Computed values

| crystal | space group | functional | total magnetic moment per atom [μB per atom] |
|---|---|---|---|
| BaPuF$_{6}$ | Fm$\bar{3}$m, No. 225 | DFT-r2SCAN | 0.50 |